AuCuI4K2 (Fmm2); r2SCAN+rVV10; net spin moment: 0.0 μB per atom
ReTe2W (P-6); r2SCAN+rVV10; calculated energy gap: 0.0 eV
Na4Sb3Sn (Pmm2); r2SCAN+rVV10; spectral width of the transparent region above the lowest plasmon frequency: 1.85 eV; width of the photon-energy range with indefinite permittivity: 1.09 eV; C* value in CIELAB colour space: 2; color coordinate L*: 79; redness (a*): -2; b*: 0.00
ellisite (AsS3Tl3); r²SCAN; density: 6.72 g/cm³; energy relative to competing phases: 6 meV atom⁻¹; E_coh: 2.97 eV atom⁻¹ [expt.: density = 7.1 g/cm³ (ellisite, synthetic)]
As2Ir2K (I4/mmm); PBEsol with the coupling to phonons; Sommerfeld coefficient: 4.30 mJ/(mol K²)
Mg2Pd5ZnB2 (P4/mbm); r²SCAN; formation energy: -0.5 eV atom⁻¹
Al2CaZn2 (I4/mmm), pair: Al Zn; PET-MAD, in a cluster expansion on structures that the potential relaxed and DFT didn't; order–disorder transition temperature from an MLIP-based cluster expansion: 1550 K; proportion of antisites at 1000 K predicted by a cluster expansion of machine learning interatomic potential energies: 8.5 %; chemical ordering energy from a cluster expansion fitted to a machine-learning potential: 73 meV atom⁻¹
BiGe2Sr2 (Cmmm); anisotropic Eliashberg theory in PBEsol; T_c (aniso. Eliashberg): 1.7 K
AlGa2Nb (I4/mmm); r²SCAN; net spin moment: 0.0 μB per atom
NaLi2NbSe4 (P-1); r2SCAN+rVV10, at 0 K, by one route; spontaneous polarization P_s: 0.0 μC/cm2
orthorhombic BaI2 (Pnma); DD-r2SCANH with spin-orbit coupling; DD-r²SCANH E_g(min. direct) − E_g(fundamental): 0.00 eV
barium fluoride (P-62m); r²SCAN; formation energy: -4.2 eV atom⁻¹ [expt.: BaF2 (Fm-3m): formation enthalpy = -287.9 kcal/mol (298 K)]
CsKLiGaF6 (R-3m); r²SCAN; formation energy: -3.1 eV atom⁻¹
Au2Ge2Th (I4/mmm); r2SCAN, for the best-conducting or the mean polarisation (remark: above a zero of ε1 at 0.90 eV that is too damped to count); lowest plasmon energy for the electric field along the most conductive direction or averaged over directions: 13.44 eV
BaCoIO6 (P312); r²SCAN; density: 5.39 g/cm³; energy relative to competing phases: -44 meV atom⁻¹; E_coh: 4.18 eV atom⁻¹
Bi2PbSn (R-3m); r²SCAN; atomic volume: 33 Å³ per atom
LaW2O6 (P4/mmm); r²SCAN; atomic volume: 13 Å³ per atom
Ag2Ba2Te3 (R-3m); r2SCAN+rVV10; formation energy: -1.2 eV atom⁻¹
AsBeNa (P63/mmc); r2SCAN+rVV10 with independent particles and HSE06's gap; ε_∞ (IPA): 7.18; spread in the absorption edge across light polarizations: 0.18 eV; maximum theoretical power conversion efficiency (PCE) of a solar absorber layer 500 nm thick: 10.7 %; absorption coefficient at 589 nm: 0.00 per μm
thorium oxysulfide (P4/nmm); r²SCAN; m_h* along the heaviest direction: 0.98 m₀; energy separation to the next band at the valence band maximum: 0.02 eV; minimum CB to CB+1 separation ΔE_min around the CBM: 1.26 eV; minimum splitting between the top two valence bands near the VBM: 0.00 eV
MgRh2Al (Fm-3m); PBEsol; minimum eigenvalue of the electron-phonon resistivity tensor ρ_e-ph at 300 K: 2.90 μΩ cm; resistivity anisotropy ρ_max/ρ_min: 1.00; Ziman resistivity ρ_e-ph at T = 77 K: 0.38 μΩ cm; phonon-limited TCR at 300 K: 0.38 % per K; Drude scattering time τ at 300 K: 44.7 fs; Drude plasma frequency ω_p from PBEsol: 6.14 eV
wurtzite zinc telluride (P63mc); r2SCAN+rVV10; calculated E_P at the smallest direct gap: 9.20 eV; calculated offset of the absorption edge above E_g: 0.10 eV
Li3Pt2H3 (I4/mmm); r²SCAN; calculated energy gap: 0.0 eV
CuI6LiTh (R3); r2SCAN+rVV10; net spin moment: 0.0 μB per atom